DFT results

When the reaction Ru(dmbd)(CO)3 → Ru(dmbd)(CO)2* + CO (Ru(dmbd)(CO)3 = tricarbonyl(2,3-dimethylbutadiene)ruthenium) on NH2/NH-terminated amorphous Si3N4 (4.3 NH2/nm², 4.3 NH/nm²) (in-plane cell area 1.16 nm²) is calculated with ωB97M-V//r²SCAN+rVV10 (remark: not checked against measurements; its edge-sharing tetrahedra may be unusually reactive; one patch of a glass that a learned potential made; the slab has a lower form), the reaction energy to the adsorbed products, relative to the separated reactants is -0.23 eV, the net reaction energy with reactants and products at infinite separation is -0.07 eV and the by-product desorption energy is 0.16 eV. We ran r2SCAN on interstitial Li (Li_i) in GaInO4Zn [No. 160] (ordered model, q = +1) and found that its on-site spring constant k_min of lithium in the most compliant direction is 4.0 eV/Å², its intermediate principal value of the onsite force-constant tensor Φ_ii of the lithium atom is 5.0 eV/Å² and its on-site spring constant k_max of lithium in the direction of greatest stiffness is 5.0 eV/Å². We ran r2SCAN on migration of the Fe interstitial in ordered Hf0.5Zr0.5O2 [No. 7] (an ordered alloy, path: the lowest for long-range travel along one line, charge 0) (remark: a rival form or path lies close; the supercell may bias an open shell's anisotropy; not checked against measurements) and found that its lowest principal value of the elastic dipole difference, saddle point minus orientation-averaged ground state (positive = expansive) is -5.4 eV, its second-largest eigenvalue of the migration dipole tensor P_sad − ⟨P_gs⟩, ground state averaged over its orientations, positive sign for dilation is -0.2 eV and its largest eigenvalue of ΔP_ij = P_ij(saddle) − ⟨P_ij(ground state)⟩ averaged over orientations (positive for lattice expansion) is 13.6 eV. We ran r²SCAN+rVV10 on the reaction H* + H* → H2(g) (recombinative desorption) at neighbouring atoms of two dimers in one row (Si-H and Si-H) on Si0.5Ge0.5(001)-2×1:H (in-plane supercell area 2.46 nm²) (remark: one random arrangement of the alloy) and found that its d(H–H) at the TS (bond formed) is 0.80 Å, its R(Si-H) in the transition-state geometry, shorter of the two bonds broken is 2.29 Å, its R(Si-H) in the transition-state geometry, longer of the two bonds broken is 2.32 Å and its lower bound on ν_imag at the transition state is 302 cm-1. When a Zr atom (in C6H18N3Zr; bonded to 3 N, and to 3 O of the surface) of reacted Zr(NMe2)4 (split into C6H18N3Zr (on O and Zr) and C2H6N (on Zr)) on ZrO2(-111) (monoclinic, clean surface) (surface coverage 0.75 nm⁻²) is calculated with PBEsol ΔSCF on r²SCAN+rVV10 geometries (remark: its lab check passed, but had no case like this; other products may be lower; less sure for a transition metal in a compound), the Zr 3d5/2 relative binding energy (substrate line set to zero) is -0.56 eV. When polar orthorhombic HfO2 with both Sn substitution (6.25% of cation sites) and uncompensated O-site vacancies (3.12% of O sites) (stress-free, Hf30Sn2O62 SQS supercell, one configuration) is calculated with r²SCAN+rVV10 (remark: not checked against measurements), the direction-averaged clamped-strain static permittivity is 22.0, the ⟨ε_∞⟩ is 4.92, the static dielectric constant along the long a axis at fixed strain is 19.9, the b-axis static k value at fixed strain is 23.3 and the static dielectric constant along the polar c axis at fixed strain is 22.8. We ran r²SCAN+rVV10//rev-vdW-DF2 on the CO adsorbate on Rh(211) (remark: the same calculation in rev-vdW-DF2 missed its lab check on binding energies; the slab's lower magnetic state isn't used) and found that its harmonic free energy of adsorption at 10 Pa and 200 °C is -1.22 eV, its harmonic free energy of adsorption at 10 Pa and 300 °C is -0.99 eV and its harmonic free energy of adsorption at 10 Pa and 400 °C is -0.76 eV. When the reaction TiCpCl3(g) + 3 AlH3(N(CH3)3)(g) → TiAl(s) + AlCp(g) + AlCl3(g) + 3 N(CH3)3(g) + 9/2 H2(g) is calculated with CCSD(T) with measured sublimation enthalpies and rev-vdW-DF2's formation energy of the solid, the change in enthalpy on reaction, ΔH, at 298 K is 1.70 eV. We ran HSE06 on r²SCAN geometries on an O atom (bonded to 2 Ga and 2 Zn at 1.85 to 2.16 Å) in amorphous Ga-Zn oxide (Ga:Zn = 2:1) (defect-free, quenched sample 1) (remark: such values missed their lab check; a learned potential made the glass) and found that its ¹⁷O C_Q is -3.62 MHz. When the gas-phase dissociative ionization e⁻ + Me2S → CH3SCH2 + H⁺ + 2 e⁻ (parent molecule: dimethyl sulfide) is calculated with PBE0-D3(BJ)//ωB97X-D3(BJ) (remark: not checked against measurements), the thermodynamic threshold energy at 0 K is 17.44 eV. We ran PBE0-D3(BJ) on the gas-phase reaction LaCl2(NHtBu) → LaCl2 + NHtBu (remark: not checked against measurements) and found that its bond strength as the dissociation enthalpy at T = 298 K is 384.1 kJ mol⁻¹ and its entropy change of the reaction at 298 K and 1 bar is 171 J/(mol K). We ran rev-vdW-DF2 on Al(dmap)I2 adsorbed on Al-terminated θ-CuAl2(001) (dmap: 1-dimethylamino-2-propoxide) (remark: some starts fell apart, so it may be short-lived) and found that its ΔZPVE on adsorption is 0.01 eV, its total net Bader charge summed over the adsorbate atoms is -0.98 e, its adsorption-induced work function shift Δφ for a surface area of 1.83 nm² per adsorbate is -0.64 eV and its highest unscaled harmonic adsorbate frequency ω_max is 3058 cm-1. When a Si atom (bonded to 4 I, and to O of the surface) of intact adsorbed SiI4 on amorphous Al2O3 with a surface OH density of 7.2 nm⁻² (surface coverage 0.90 nm⁻²) is calculated with r²SCAN+rVV10 (remark: one small patch, and a learned potential made the glass; the surface is metastable, as it has a lower form; at best metastable, as a reacted form is lower), the minimum Si–I bond length is 2.53 Å, the longest Si-I bond distance is 2.58 Å, the Si–O bond length to the surface is 1.84 Å and the height z (z = 0 at the top heavy atom of the adsorbate-free surface) is 1.2 Å. We ran LDA on polar orthorhombic (Pca21) Hf0.5Zr0.5O2 with Ga on 6.25% of the cation sites, Sc on 6.25% of the cation sites and compensating vacancies on 3.12% of the O sites (stress-free, one quasi-random Hf14Zr14Ga2Sc2O62 cell, uniform polarization reversal with the polar and spacer layers swapping roles) (remark: the same calculation in r2SCAN+rVV10 missed its lab check; a more distorted form of the stress-free polar phase is lower; real films switch at far lower fields) and found that its intrinsic switching field from the maximum slope of the energy path, forward is 7.3 MV/cm and its theoretical intrinsic coercivity from the steepest slope of the polarization-reversal path, backward is 6.8 MV/cm. We ran r²SCAN ΔSCF on r²SCAN+rVV10 geometries on a surface Mo atom (bonded to 10 Mo, and to Cl and Hf of the adsorbate; level with the adsorbate-free surface's top heavy atom; one of 2 alike) beside intact adsorbed HfCp2Cl2 on clean Mo(110) (surface coverage 0.89 nm⁻²) (remark: its lab check passed, but had no case like this; at best metastable, as a reacted form is lower) and found that its E_B(Mo 3d5/2) (E_F = 0, calibrated to one experimental line) is 227.77 eV, its Mo 3d5/2 relative binding energy (substrate line set to zero) is -0.13 eV, its Mo 3d5/2 XPS shift due to initial-state effects, measured from the substrate's own peak is -0.06 eV and its final-state (screening) contribution to the Mo 3d5/2 binding energy shift from the substrate line is -0.07 eV. When La-doped tetragonal (P42/nmc) ZrO2 with La on 6.25% of cation sites and compensating vacancies on 1.56% of O sites (ε_xx = ε_yy = -3% referred to the polar phase's (111) plane, this phase's own lowest-energy orientation, one SQS realization, Zr30La2O63) is calculated with PBEsol (remark: not checked against measurements; the tetragonal cell is distorted, and is tetragonal only on average), the shortest pseudocubic lattice parameter is 5.137 Å, the intermediate-length cell edge in the pseudocubic setting is 5.146 Å and the longest pseudocubic lattice parameter is 5.321 Å.